With OFR2, we obtain for Sc₄SiSe₂S [Cmmm] a computed electronic band gap of 0.0 eV.

With MVS, we obtain for Sn₂NbTaY₂ [P4̄m2] (+1.5% [110]/[001] shear strain) an average DOS within approximately ±0.2 eV of the Fermi level of 0.931 states/eV per atom.

With LDA, we obtain for Al₄Pt₅PdCa₂ [Cmmm] a formation energy from the elements of -1.0 eV atom⁻¹.

With PBEsol, we obtain for MgPb₂S₃ [I4/mmm] a conduction-band effective mass of 0.19 mₑ.